Computed values

hexagonal CuInSc (P6_3/mmc)
functional: DFT-r2SCAN
N(E) within ~0.2 eV of E_F: 0.637 states/eV per atom
shear modulus (VRH average): 46.31 GPa
isotropic Young's modulus in the Voigt–Reuss–Hill (VRH) scheme: 118.2 GPa
C11: 170.3 GPa
C12: 80.26 GPa
C13: 53.89 GPa

cubic O3PbW (Pm-3m)
functional: PET-MAD-S 1.6 (machine-learned potential)
longitudinal wave speed c_L in a polycrystal: 4.985 km/s
transverse elastic wave velocity in the polycrystal: 2.260 km/s
θ_D^el: 324.2 K

rock-salt ClRb
functional: TPSS
computed E_g: 5.48 eV
measured: band gap = 8.2 eV (rocksalt, 80 K, direct, Γ15(3/2)-Γ1 interband threshold, optical absorption)

tetragonal FeMn4 (I4/m), at 12 GPa
functional: MEAM (force field)
Γ-point frequency of the computational cell's topmost phonon branch: 238.1 cm⁻¹